DFT results

Task: estimate the r2SCAN result for ZrTi3Se6 (R-3).
Answer: bulk over shear modulus 1.35, longitudinal sound speed 4.61 km/s, transverse sound speed 2.82 km/s, mean sound speed 3.11 km/s, Debye temperature 331 K and minimum lattice thermal conductivity 0.73 W/(m K)

Q: What does r2SCAN give for SrRuPF (P4/nmm) (remark: metallic, and in good metals electrons carry most of the heat)?
A: The bulk over shear modulus is 1.88, the longitudinal sound speed is 5.32 km/s, the transverse sound speed is 2.96 km/s, the mean sound speed is 3.30 km/s, the Debye temperature is 379 K and the minimum lattice thermal conductivity is 0.93 W/(m K).

Q: What does r²SCAN+rVV10 give for SrCaY2Se4 (P2/m) (remark: metallic, and in good metals electrons carry most of the heat)?
A: The bulk over shear modulus is 1.60, the longitudinal sound speed is 4.92 km/s, the transverse sound speed is 2.87 km/s, the mean sound speed is 3.19 km/s, the Debye temperature is 322 K and the minimum lattice thermal conductivity is 0.69 W/(m K).

Task: estimate the r2SCAN result for Mg4GeSi (R-3m).
Answer: bulk over shear modulus 1.13, longitudinal sound speed 6.96 km/s, transverse sound speed 4.43 km/s, mean sound speed 4.87 km/s, Debye temperature 523 K and minimum lattice thermal conductivity 1.1 W/(m K)

Task: estimate the r2SCAN result for Hf3MnFe8 (R3m) (remark: metallic, and in good metals electrons carry most of the heat).
Answer: bulk over shear modulus 1.65, longitudinal sound speed 5.22 km/s, transverse sound speed 3.02 km/s, mean sound speed 3.35 km/s, Debye temperature 414 K and minimum lattice thermal conductivity 1.1 W/(m K)

Q: What does r2SCAN give for Fe3PtAs8 (P2/m) (remark: metallic, and in good metals electrons carry most of the heat)?
A: The bulk over shear modulus is 1.39, the longitudinal sound speed is 5.16 km/s, the transverse sound speed is 3.13 km/s, the mean sound speed is 3.46 km/s, the Debye temperature is 405 K and the minimum lattice thermal conductivity is 0.98 W/(m K).

Task: estimate the r2SCAN result for MoFeNi6 (P4/mmm) (remark: metallic, and in good metals electrons carry most of the heat).
Answer: bulk over shear modulus 2.37, longitudinal sound speed 6.19 km/s, transverse sound speed 3.22 km/s, mean sound speed 3.60 km/s, Debye temperature 478 K and minimum lattice thermal conductivity 1.4 W/(m K)

Q: What does r2SCAN give for Sc5Cu4Ag (P4/mmm) (remark: metallic, and in good metals electrons carry most of the heat)?
A: The bulk over shear modulus is 2.21, the longitudinal sound speed is 5.22 km/s, the transverse sound speed is 2.77 km/s, the mean sound speed is 3.10 km/s, the Debye temperature is 355 K and the minimum lattice thermal conductivity is 0.89 W/(m K).